Calculated properties

| compound | system | theory | remark | result |
|---|---|---|---|---|
| Sr adatom on free-standing 1H-MoS2 monolayer with a θ = 21.8° 5-7 tilt GB featuring S-S bonds | - | r2SCAN+rVV10 | not checked against measurements | permeation barrier across the sheet, referenced to the landing site 4.75 eV |
| near-interface O vacancy in HfO2/Si(001) | 6.5 Å into the amorphous HfO2 from interface 1, the upper (001) face of Si against HfO2, total charge 0, reaction: the O vacancy + H2 → 2 H on its cations | r2SCAN+rVV10 | one path at one site in one model; the H2 is bound to the site; not checked against measurements | ΔEFS vs. neutral site + H2(g) -1.40 eV |